Calculated properties

monoclinic Cu3GeO4 [Cm] was studied in r²SCAN, where its net magnetization equals 0.12 μB per atom. Within r²SCAN, triclinic Sr16Cu8O23 [P-1] is found to have a net magnetization of 0.00 μB per atom. Within r²SCAN, hexagonal UOs2 [P63/mmc] is found to have a net magnetization of 0.57 μB per atom. La5Pt2Si2 [Cmce] was studied in r²SCAN, where its net magnetization equals 0.06 μB per atom.